DFT (PBE) gives a substitutional Te impurity at the P site (next to 1 Al and 3 Ga) in GaAlP2 in R3m, No. 160 (1/14 substitution) (remark: doubtful: it includes the strain energy of another functional's geometry) a substitution energy of 1.48 eV. DFT-LDA predicts that a neutral vacant Se site in NaLaOSe in R3m, No. 160 (supercell of 28 atoms) has a calculated widest gap near the Fermi level of 1.093 eV and a calculated gap between filled and empty levels of 0.790 eV. DFT-LDA gives the (11-20) surface of TiAl (titanium aluminide) in P-6m2, No. 187 (film 5.8 angstroms in thickness) (remark: doubtful: it includes the strain energy of another functional's geometry) a surface energy of 1.69 J/m2. DFT (r2SCAN) predicts that a neutral vacant O site (next to 2 Si) in TiSi2O6 in C222, No. 21 (36-atom cell, chemical potentials of the pure elements) (remark: doubtful: it includes the strain energy of another functional's geometry) has a formation energy of 5.97 eV. SevenNet-0 (machine-learned potential) gives Mg2CdZn3O6 in P31m, No. 157 a transverse speed of sound in a polycrystal of 2.807 km/s and an elastic Debye temperature of 399.8 K. DFT (PBEsol) predicts that the (100) surface of monoclinic AlNbO4 in C2/m (17.4 Å film) has an ionization energy of 7.67 eV. MACE-MPA-0 (machine-learned potential) gives Ga2CO in P3m1, No. 156 (remark: without LO-TO splitting) a highest zone-center phonon frequency of 572 cm-1. hybrid DFT (HSE06) gives a 2D form of MgSn3O4 (remark: doubtful) an ionization energy of 5.90 eV. DFT (PBE) gives BaSrTi2O6 (BST50) in I4mm, No. 107 a calculated band gap of 1.83 eV. When Ba0.5Sr0.5TiO3 (alloy, Pm-3m) is measured, the optical gap is 3.05 eV (film, spin-coated at 5500 rpm on Si, annealed at 850 C, Tauc plot from reflectance). DFT-LDA gives Ti2Sn2S7Se in Cm, No. 8 a density of states within about 0.4 eV of the Fermi level of 0.258 states/eV per atom. rev-vdW-DF2 predicts that a 2D form of InGaS2 in R3m, No. 160 (1 ML) (remark: doubtful) has an ionization energy of 6.42 eV. HSEsol predicts that Mg3ZnO4 in R-3m, No. 166 has a calculated widest gap near the Fermi level of 5.080 eV and a calculated gap between filled and empty levels of 5.080 eV.